Compound & Symmetry & System & expt. & Theory & Result \\
\hline
Nd2Se3 & Pnma & - & Nd2Se3 (I-43d): density 6.67 g/cm³ & HSE06+D3 & density 6.86 g/cc; decomposition energy (negative if stable) -96 meV/atom \\
Co4Ge3As & Pmn21 & - & - & r2SCAN & density 8.42 g/cc; decomposition energy (negative if stable) 19 meV/atom; E_coh per atom 4.29 eV per atom; DOS at EF 0.19 per eV per atom \\
Zr2GeO6 & I41/a & neutral vacant oxygen site (Va_O), O-rich & - & r2SCAN & E_form 4.3 eV \\
BaTaO3 & Pm-3m & (111) slab & - & r2SCAN & work function 2.4 eV \\